{"formula": "amorphous In-Ga-Zn oxide (In:Ga:Zn = 1:4:1)", "case": "O atom (neighbours Ga at 1.83 Å (which has 4 O), Ga at 1.97 Å (5 O), In at 2.16 Å (5 O); 3.82 Å from the defect) at an O vacancy (charge 0; the missing O was bonded to 1 Ga and 2 Zn; nearest metals Zn at 1.5 Å, Ga at 1.7 Å, Zn at 1.9 Å, Ga at 3.2 Å and In at 3.6 Å)", "xc": "r2SCAN meta-GGA", "remark": "such values missed their lab check; a learned potential made the glass; includes a lasting rearrangement of the glass", "¹⁷O C_Q [MHz]": 4.33, "electric field gradient asymmetry parameter": 0.41}
{"formula": "amorphous In-Ga-Zn oxide (In:Ga:Zn = 4:1:1)", "case": "O atom (bonded to 4 In at 2.11 to 2.21 Å), defect-free, quenched sample 5", "xc": "LAK on r²SCAN geometries", "remark": "such values missed their lab check; a learned potential made the glass", "¹⁷O C_Q [MHz]": 2.06}
{"formula": "amorphous indium-gallium oxide (3:1 In:Ga)", "case": "O atom (bonded to 4 In; 3.11 Å from the defect) at interstitial H (charge -1; as H on metal; nearest metals In at 1.8 Å, In at 2.1 Å, In at 2.3 Å, In at 2.8 Å and In at 3.5 Å)", "xc": "r2SCAN meta-GGA", "remark": "such values missed their lab check; a learned potential made the glass; usually not the lowest form at this charge", "¹⁷O C_Q [MHz]": 2.52, "electric field gradient asymmetry parameter": 0.70}
{"formula": "amorphous In-Ga-Zn oxide (In:Ga:Zn = 2:1:3)", "case": "O atom (bonded to 2 In and 1 Ga; to 3 In and 1 Ga without the defect; 1.82 Å from the defect) at interstitial H (charge +1; as a hydroxyl; nearest metals Zn at 2.4 Å, Ga at 2.4 Å, In at 2.4 Å, Zn at 2.6 Å and In at 2.7 Å)", "xc": "HSE06 on r²SCAN geometries", "remark": "such values missed their lab check; a learned potential made the glass; includes a lasting rearrangement of the glass", "¹⁷O C_Q [MHz]": 4.70}
{"formula": "amorphous In-Ga oxide (In:Ga = 1:2)", "case": "O atom (bonded to 1 In and 2 Ga at 1.83 to 2.11 Å), defect-free, quenched sample 8", "xc": "LAK on r²SCAN geometries", "remark": "such values missed their lab check; a learned potential made the glass", "¹⁷O C_Q [MHz]": 4.75}
{"formula": "amorphous InGaZnO4", "case": "O atom (bonded to 2 Ga and 1 Zn; 3.25 Å from the defect) at an O vacancy with one H 2.2 Å away (charge -1; as H on metal; the missing O was bonded to 1 Ga and 2 Zn; the metals nearest to the vacant site are Zn at 1.6 Å, Ga at 1.7 Å, Zn at 1.7 Å, Zn at 2.7 Å and Zn at 3.3 Å)", "xc": "LAK on r²SCAN geometries", "remark": "such values missed their lab check; a learned potential made the glass; it may ionize in a larger cell; metals trap two of the electrons, and in HSE06 such forms are almost never as stable as charge +1", "¹⁷O C_Q [MHz]": 4.50}
{"formula": "amorphous indium-zinc oxide (1:2 In:Zn)", "case": "O atom (bonded to 2 In and 2 Zn at 1.95 to 2.16 Å), sample 5, generated by quenching, no defect introduced", "xc": "r²SCAN with semicore states", "remark": "such values missed their lab check; a learned potential made the glass", "¹⁷O C_Q [MHz]": 2.31}
{"formula": "amorphous In-Ga oxide (In:Ga = 1:5)", "case": "O atom (bonded to 3 In and 1 Ga; 3.08 Å from the defect) at interstitial H (charge -1; as H on metal; nearest metals Ga at 1.6 Å, Ga at 1.9 Å, Ga at 2.6 Å, Ga at 2.9 Å and Ga at 3.0 Å)", "xc": "HSE06 on r²SCAN geometries", "remark": "such values missed their lab check; a learned potential made the glass; usually not the lowest form at this charge", "¹⁷O C_Q [MHz]": -2.96}